Crystal  System  Theory  Remark  Surface energy γ (mean of both faces) [J/m2]  Total energy relative to the bulk m-phase (P21/c) [meV per cation]  Absolute vacuum-level difference between the two surfaces [eV]
vacuum-separated HfO2 (111) slab containing 5 cation layers and constructed from the monoclinic structure (space group P21/c)  2×1 cell, bare  LDA on r2SCAN+rVV10 geometries  not checked against measurements  1.64  498.7  0.00